Calculated properties

Task: estimate the PBEsol result for W3Al (Pm-3n) (remark: doubtful).
Answer: elastic constant C12 132.6 GPa

Q: What does MACE-MPA-0+D3(BJ) (machine-learned potential) give for SnSi3O8 (P2/m)?
A: The volume is 9.0 Å³/atom.

Task: estimate the PBEsol result for a sheet of WCrO6.
Answer: mean distance to the nearest neighbour 1.718 Å, height between the outermost atoms 6.084 Å, lattice constant a 3.581 Å, lattice constant b 3.837 Å and mean distance from the Cr site to its 5 nearest neighbours 1.834 Å

Q: What does PBEsol give for Ni8CO (P4/mmm) (spins alternating (110) planes)?
A: The net magnetic moment is 0.23 μB/atom.

Task: estimate the LDA result for D022 VNi3.
Answer: density of states within about 0.2 eV of the Fermi level 0.663 states/eV per atom and mean Fermi velocity 2.744 10⁵ m/s

Task: estimate the LDA result for BaSrHf2O6 (Amm2).
Answer: lattice constant a 8.179 Å, lattice constant b 5.784 Å, lattice constant c 5.784 Å, density 8.228 g/cm³, mean distance to the nearest neighbour 2.205 Å and shortest distance from Sr to its first shell of neighbours 2.851 Å

Q: What does PBEsol give for PtFe5 (P-3m1)?
A: The formation energy is 0.12 eV/atom.

Q: What does MS2 give for K2BiSbS4 (C2/m) (on the lattice of Tl2BiSbS4)?
A: The calculated band gap is 1.17 eV.

Task: estimate the PBEsol result for Sc2Au2O3Se3 (C2).
Answer: lattice constant a 12.09 Å, lattice constant b 3.954 Å, lattice constant c 8.931 Å, density 7.256 g/cm³, mean distance to the nearest neighbour 2.131 Å and β of the conventional cell 124.5 °

Q: What does revTPSS give for Sc4In3YN8 (Pm)?
A: The volume is 12.4 Å³/atom.

Q: What does PBEsol give for Zr2CN (P4/mmm)?
A: The density is 7.049 g/cm³, the mean distance to the nearest neighbour is 2.307 Å, the lattice constant a is 3.262 Å, the lattice constant c is 4.615 Å and the mean distance from the Zr site to its 6 nearest neighbours is 2.307 Å.

Task: estimate the PET-MAD-S 1.6+D3(BJ) (machine-learned potential) result for Ba2SnPbO6 (Fm-3m) (-1% biaxial strain in the (001) plane).
Answer: energy relative to the unstrained cell 2.941 meV/atom and mean in-plane stress, positive in tension -3.209 GPa